First-principles data

Q: What does DFT (r2SCAN) give for Tm4B3C4 [P-1, #2]?
A: The CIE 1976 lightness is 62, the a* is -1, the CIE b* is 2 and the C* (CIELAB color) is 2.

Task: estimate the DFT (r2SCAN) result for Ba2CaAlSn2 [Ibam, #72].
Answer: CIE 1976 lightness 75, a* -1, CIE b* 0.00 and C* (CIELAB color) 1

Q: What does DFT (r2SCAN) give for Hf2InN [R-3m, #166]?
A: The CIE 1976 lightness is 79, the a* is -1, the CIE b* is 3 and the C* (CIELAB color) is 3.

Task: estimate the DFT (r2SCAN) result for La2RuIrP2O2 [P-4m2, #115].
Answer: CIE 1976 lightness 69, a* -2, CIE b* 6 and C* (CIELAB color) 6

Q: What does DFT (r2SCAN) give for Y2ScAuN [P4/mmm, #123]?
A: The CIE 1976 lightness is 72, the a* is -8, the CIE b* is 8 and the C* (CIELAB color) is 11.

Task: estimate the DFT (r2SCAN) result for ZrTa5Nb6 [Immm, #71].
Answer: CIE 1976 lightness 73, a* 8, CIE b* -3 and C* (CIELAB color) 9

Q: What does DFT (r2SCAN) give for Mg2Ag3Zn2 [C2/m]?
A: The CIE 1976 lightness is 86, the a* is -1, the CIE b* is -4 and the C* (CIELAB color) is 4.

Q: What does DFT (r2SCAN) give for BaMgAu2Ga2 [P-3m1]?
A: The CIE 1976 lightness is 76, the a* is 6, the CIE b* is 4 and the C* (CIELAB color) is 7.